{"formula": "monoclinic Hf2WAl2Ga", "sg": "C2/m", "xc": "PBEsol", "density of states within about 0.4 eV of the Fermi energy [states/eV per atom]": 0.602, "G_VRH [GPa]": 96.30, "Hill-averaged Young's modulus [GPa]": 239.0, "highest zone-center phonon frequency of the computed cell [cm⁻¹]": 463.2, "Hf2WAl3–Hf2WGa3 mixing energy (R-3m endmembers as reference) [meV/atom]": -10.18, "Hill-averaged Poisson ratio": 0.241}
{"formula": "tetragonal PtPd2In", "sg": "P4/mmm", "case": "Au atom occupying a Pd lattice site, Au doping level: 25%", "xc": "AM05", "density of states within about 0.4 eV of the Fermi energy [states/eV per atom]": 0.563}
{"formula": "monoclinic La4Sb3O4", "sg": "C2", "case": "neutral La vacancy (site 2 of 3), 33 atoms per supercell", "xc": "BLYP", "density of states within about 0.4 eV of the Fermi energy [states/eV per atom]": 0.288}
{"formula": "TaMoWAl", "sg": "I4/mmm", "xc": "OFR2", "density of states within about 0.4 eV of the Fermi energy [states/eV per atom]": 0.877, "Ta2WAl–Mo2WAl mixing energy (P4/mmm endmembers as reference) [meV/atom]": 49.62}
{"formula": "orthorhombic UWC2", "sg": "Pnma", "xc": "r2SCAN", "density of states within about 0.4 eV of the Fermi energy [states/eV per atom]": 0.935}
{"formula": "trigonal YScPd", "sg": "P31m", "case": "In atom occupying a Sc lattice site, on 1 of 9 sublattice sites", "xc": "HISS", "density of states within about 0.4 eV of the Fermi energy [states/eV per atom]": 0.704}
{"formula": "trigonal LaAu2AgAl2", "sg": "P-3m1", "case": "neutral Au-on-Al antisite defect, 24 atoms per supercell", "xc": "PBEsol", "remark": "doubtful: it relaxed to a cell whose proportions differ from the given one's by over 8%", "density of states within about 0.4 eV of the Fermi energy [states/eV per atom]": 0.489}
{"formula": "trigonal HfTiAsP", "sg": "P-3m1", "xc": "optB88-vdW", "density of states within about 0.4 eV of the Fermi energy [states/eV per atom]": 0.360}
{"formula": "Sc8C4N", "sg": "R-3m", "case": "O substituting for N, 1 in 4", "xc": "HSE06", "remark": "doubtful: the average over energy may be far from the value at the Fermi level itself, and can even change the other way", "density of states within about 0.4 eV of the Fermi energy [states/eV per atom]": 0.389}
{"formula": "B2 CoFe", "case": "Mo atom occupying a Fe lattice site, on 1 of 16 sublattice sites", "xc": "PBEsol", "density of states within about 0.4 eV of the Fermi energy [states/eV per atom]": 0.952, "spin polarization near EF [%]": -53.92, "net spin magnetisation per cell [μ_B]": 68.69, "largest local spin magnetic moment μ_spin [μ_B]": 2.773}
{"formula": "rhombohedral CaPtAl2", "sg": "R3m", "case": "Hf atom occupying a Ca lattice site, on 1 of 8 sublattice sites", "xc": "HSE06", "density of states within about 0.4 eV of the Fermi energy [states/eV per atom]": 0.326}
{"formula": "TaNb11", "sg": "P2/m", "xc": "HSE06", "density of states within about 0.4 eV of the Fermi energy [states/eV per atom]": 1.196}
{"formula": "Pt2S2SeTe", "sg": "Cm", "xc": "MS-PBEl", "density of states within about 0.4 eV of the Fermi energy [states/eV per atom]": 0.190}
{"formula": "orthorhombic MnCoAl12", "sg": "Amm2", "xc": "optB86b-vdW", "density of states within about 0.4 eV of the Fermi energy [states/eV per atom]": 0.346}
{"formula": "TaPt", "sg": "Pmma", "case": "Fe substituting for Pt, 1 in 16", "xc": "HSEsol", "density of states within about 0.4 eV of the Fermi energy [states/eV per atom]": 0.582}
{"formula": "monoclinic In6GaTe6Se", "sg": "Cm", "case": "neutral Ga-on-Te antisite defect (site 1 of 6), 42 atoms per supercell", "xc": "HSE06", "density of states within about 0.4 eV of the Fermi energy [states/eV per atom]": 0.304}
{"formula": "orthorhombic Ca2Ni2Zn", "sg": "Immm", "xc": "vdW-DF2", "density of states within about 0.4 eV of the Fermi energy [states/eV per atom]": 0.527}
{"formula": "trigonal NbMn8Ru3", "sg": "P3m1", "case": "neutral Nb-on-Mn antisite defect (site 1 of 4), 36 atoms per supercell", "xc": "r2SCAN+rVV10", "density of states within about 0.4 eV of the Fermi energy [states/eV per atom]": 0.985}
{"formula": "tetragonal MoPd12Sn3", "sg": "P4/mmm", "case": "neutral Sn vacancy (site 2 of 2), 32 atoms per supercell", "xc": "r2SCAN", "density of states within about 0.4 eV of the Fermi energy [states/eV per atom]": 0.499, "spin polarization near EF [%]": 15.78, "largest local spin magnetic moment μ_spin [μ_B]": 0.827}
{"formula": "cubic Pd4Al", "sg": "P2_13", "case": "Ni atom occupying a Pd lattice site (site 1 of 2), Ni doping level: 6.25%", "xc": "r2SCAN", "density of states within about 0.4 eV of the Fermi energy [states/eV per atom]": 0.670}
{"formula": "Ta3W2Mo", "sg": "Cmmm", "case": "neutral Ta-on-W antisite (site 2 of 3), 36-atom cell", "xc": "r2SCAN+SOC", "density of states within about 0.4 eV of the Fermi energy [states/eV per atom]": 0.765}
{"formula": "TiTaNb2Co8", "sg": "P3m1", "xc": "PBEsol", "density of states within about 0.4 eV of the Fermi energy [states/eV per atom]": 1.421, "spin polarization near EF [%]": -7.23, "largest local spin magnetic moment μ_spin [μ_B]": 0.630}
{"formula": "rhombohedral Ta4W3", "sg": "R-3m", "case": "Sc atom occupying a Ta lattice site (next to 5 Ta and 3 W), on 1 of 16 sublattice sites", "xc": "HSE06", "density of states within about 0.4 eV of the Fermi energy [states/eV per atom]": 0.673}
{"formula": "CsNaCd2Sb2", "sg": "P-3m1", "case": "As substituting for Sb, 1 in 8", "xc": "r2SCAN", "density of states within about 0.4 eV of the Fermi energy [states/eV per atom]": 0.061}
{"formula": "orthorhombic La2AgIr3Ge4", "sg": "C222", "case": "neutral Ge-on-Ir antisite defect (4-fold site), 30 atoms per supercell", "xc": "vdW-DF-C09", "density of states within about 0.4 eV of the Fermi energy [states/eV per atom]": 0.529}
{"formula": "monoclinic La6SiP2Se3", "sg": "C2/m", "case": "neutral P vacancy, 36 atoms per supercell", "xc": "HSE06", "density of states within about 0.4 eV of the Fermi energy [states/eV per atom]": 0.313}
{"formula": "trigonal SrRh2O6", "sg": "P-31m", "case": "Pt atom occupying a Rh lattice site, on 1 of 6 sublattice sites", "xc": "optB88-vdW", "density of states within about 0.4 eV of the Fermi energy [states/eV per atom]": 0.725, "spin polarization near EF [%]": -0.50, "net spin magnetisation per cell [μ_B]": 4.873, "largest local spin magnetic moment μ_spin [μ_B]": 0.525}
{"formula": "tetragonal Fe2CoPt9", "sg": "P4/mmm", "xc": "r2SCAN", "remark": "not the ground state", "density of states within about 0.4 eV of the Fermi energy [states/eV per atom]": 0.745, "spin polarization near EF [%]": -20.55, "largest local spin magnetic moment μ_spin [μ_B]": 3.565}
{"formula": "K2NaZnF6", "sg": "I4/m", "xc": "PBEsol", "density of states within about 0.4 eV of the Fermi energy [states/eV per atom]": 0.603}
{"formula": "triclinic Ti8CoRhAl6", "sg": "P1", "xc": "optB86b-vdW", "density of states within about 0.4 eV of the Fermi energy [states/eV per atom]": 0.905}
{"formula": "Nb3Si2", "sg": "P4/mbm", "case": "Ni substituting for Nb (6-fold site), 1 in 18", "xc": "LDA", "density of states within about 0.4 eV of the Fermi energy [states/eV per atom]": 0.534}
{"formula": "Ti2AlC MAX phase", "case": "Ru atom occupying an Al lattice site, on 1 of 8 sublattice sites", "xc": "r2SCAN", "density of states within about 0.4 eV of the Fermi energy [states/eV per atom]": 0.503}